Calculated properties

Q: What does r2SCAN+rVV10 give for triclinic C26H22Br2N2O4 (P-1)?
A: The valence-band separation E_v1 − E_v2 is 0.24 eV.

Q: What does r²SCAN give for tetragonal TiFeRh4Zn2 (P4/mmm)?
A: The reflectance (λ = 450 nm) is 59 %, the reflectance (λ = 550 nm) is 56 %, the reflectance (λ = 633 nm) is 55 % and the reflectance (λ = 650 nm) is 56 %.